Computed values

Compound & Symmetry & Case & Theory & Remark & Result \\
\hline
monoclinic hafnium oxide & - & S substituting for O complexed with S substituting for O (S_O–S_O), q = +2, 3-fold coordinated O site, host O–Hf bond lengths 2.04–2.14 Å & r²SCAN & - & Bader charge on a single Hf atom at 2.1 Å from the defect centre 2.46 e; Bader charge on a single O atom at 2.4 Å from the defect centre -1.30 e; Bader charge on a single Hf atom at 2.6 Å from the defect centre 2.61 e; Bader charge on a single O atom at 2.6 Å from the defect centre -1.34 e; Bader charge on a single O atom at 3.1 Å from the defect centre -1.37 e; Bader charge on a single Hf atom at 3.1 Å from the defect centre 2.55 e \\
monoclinic HfO₂(010) between platinum(111) electrodes & - & Hf atom (bonded to 5 O at 1.99 to 2.25 Å, 1 F at 2.11 Å and 1 Pt at 3.20 Å; bonded to the added F; 3.0 Å into the monoclinic HfO2(010) from the electrode's outer plane) at F on O's site (2.4 Å into the monoclinic HfO2(010) from the electrode's outer plane) in a stack & r²SCAN & one small model of the interface & hafnium net charge from Bader partitioning of the ground-state density 2.67 e; number of screening electrons drawn onto the core-hole atom in states within roughly 1 eV of the Fermi energy 0.18 \\
HfSiO₄ (hafnium silicate) & I4₁/amd & Si antisite on the Hf site complexed with a missing O atom (Si_Hf–v_O), charge 0, atom: Hf with 7 O at 2.10 to 2.30 Å, 2.2 Å from the defect & r²SCAN & - & QTAIM atomic charge of Hf in the ground state 2.62 e; change in Hf Bader charge relative to the perfect crystal -0.12 e \\